gaseous MoCl4(OMe)⁺, singlet, cation of: tetrachloro(methoxo)molybdenum / ωB97X-D3(BJ) / Hirshfeld atomic charge of Mo: 0.85 e / lowest Hirshfeld partial charge on any Cl atom: -0.02 e / most positive stockholder (Hirshfeld) charge of any Cl atom: 0.03 e / charge on the MeO ligand from Hirshfeld population analysis: 0.14 e
gaseous Mo(iPr)Cl5⁻, doublet, anion of: pentachloro(isopropyl)molybdenum / ωB97X-D3(BJ) / Hirshfeld atomic charge of Mo: 0.58 e / Hirshfeld charge on the isopropyl group: -0.14 e / lowest Hirshfeld partial charge on any Cl atom: -0.31 e / most positive stockholder (Hirshfeld) charge of any Cl atom: -0.24 e / Hirshfeld spin density on Mo: 0.84 / Hirshfeld spin population on the isopropyl ligand: -0.03